First-principles data

[r2SCAN] Hf2Pb2B (P-3m1): density = 11.90 g cm⁻³, cohesion energy = 5.20 eV per atom, N(EF) = 0.75 per eV per atom
[learned potential, on a structure that it relaxed and DFT didn't] LiCaHfPd (P4/nmm), (001) facet: MLIP adsorption energy E_ads of N at the MLIP-relaxed geometry = -1.72 eV
[r2SCAN+rVV10] ThPd (Pnma), (210) facet: γ_surf = 1.34 J/m2
[r2SCAN] CaPd₃ (P4̄m2): density = 8.29 g cm⁻³, E_hull (compound itself excluded from the hull) = 21 meV/atom, cohesion energy = 4.15 eV per atom, N(EF) = 0.47 per eV per atom